Computed values

r2SCAN with the gap of HSE06, with independent particles predicts that BaSi4O9 (P321) has a highest principal refractive index n_max (λ → ∞) of 1.67 and a Wemple–DiDomenico oscillator energy of 14.0 eV. r2SCAN with the gap of HSE06, with independent particles predicts that AgInGeSe4 (No. 82) has a highest principal refractive index n_max (λ → ∞) of 2.73 and a Wemple–DiDomenico oscillator energy of 4.5 eV.